Calculated properties

Formula, Symmetry, System, Theory, Result
dolerophanite (Cu₂O(SO₄)), -, "(101̄) facet, outermost layer O, subsurface O and Cu, from the bulk band edges", HSE06, conduction band minimum below the vacuum level 4.98 eV
monoclinic Na₂BeB₂O₅, #15, "v(B), under the most favorable growth conditions for the defect", r2SCAN with HSE06 band edges, midgap formation energy 3.72 eV
Y5Mg4Pd, P4/mmm, "(101) surface, ending in YMg over YMg and YPd", r2SCAN, "Mg surface-atom displacement along the outward normal, referenced to the slab center 0.13 Å; Y surface-atom displacement along the outward normal, referenced to the slab center -0.14 Å"
orthorhombic BPS₄, #23, Ge(B), r2SCAN+rVV10 with HSE06 band edges, "E_ZPL (hole capture, initial charge 0) 1.67 eV; lattice relaxation energy for hole capture by the 0 charge state 0.43 eV; average phonon energy for hole capture in charge state 0 41 meV; lower-bound Huang-Rhys factor for capture of a hole by the defect with charge 0 10.4; classical hole capture barrier (q = 0) 0.91 eV; peak emission energy E_em for hole capture at charge 0 (if radiative) 1.25 eV"